With DFT-r2SCAN, we obtain for Na2HgPuO6 (sodium mercury plutonium oxide) (No. 58) a net magnetic moment μ of 0.2 μB/atom.

Calculations on CsNH2SO3 (P21/c) with DFT-r2SCAN yield an energy above the convex hull of 60 meV atom⁻¹, an atomization energy per atom of 3.95 eV per atom and a crystal density of 3.21 g/cc.

Calculations on Hf2FeCoIr2Al2 (No. 115) with DFT-r2SCAN yield an atomic volume of 15 Å³ per atom.

With r²SCAN shifted to the HSE06 gap, we obtain for Gd2MoO3(SeO3)3 (No. 2) a direct optical absorption onset E_onset at 1 μm⁻¹ of 4.27 eV, a calculated optical absorption onset relative to Eg of 0.06 eV, a direct optical absorption onset E_onset at 10 μm⁻¹ of 4.41 eV, a direct absorption coefficient at 589 nm of 0.00 per μm and an ideal solar cell efficiency η (thickness L = 0.5 μm, direct absorption) of 0.0 %.

Calculations on Ti5Ge2Sb (No. 140) with DFT-r2SCAN yield an atomic volume of 17 Å³ per atom.

Calculations on CuNiP2O7 (No. 2) with r²SCAN+U yield a formation energy of -2.0 eV per atom.

Calculations on Ca2Pt7Si12 (calcium platinum silicide) (No. 147) with DFT-r2SCAN yield a density of electronic states at εF of 0.26 per eV per atom.

When ZrF4 (phase not stated) is measured, the refractive index is 1.59 (monoclinic). Calculations on ZrF4 (zirconium fluoride) (No. 14) with r²SCAN shifted to the HSE06 gap yield a RI at 589 nm (along b) of 1.61, a principal refractive index at 589 nm (15° from a) of 1.62 and a RI at 589 nm (31° from the c axis) of 1.63.